Simulation summary

the gas-phase dissociative ionization e⁻ + HfMe(OMe) → HfMe⁺ + OCH3 + 2 e⁻ | PBE0-D3(BJ)//ωB97X-D3(BJ) (remark: not checked against measurements) | thermodynamic energy threshold E_thr at 0 K 11.32 eV
the gas-phase dissociative ionization e⁻ + TiHCl3 → TiHCl2 + Cl⁺ + 2 e⁻ | PBE0-D3(BJ)//ωB97X-D3(BJ) (remark: not checked against measurements) | thermodynamic energy threshold E_thr at 0 K 17.10 eV